Simulation summary

With HSE06, we obtain for RbKSe [Pnma] a calculated energy gap of 3.0 eV.

Calculations on cristobalite-like BPO₄ with DD-RSH-CAM yield a calculated energy gap of 12.4 eV.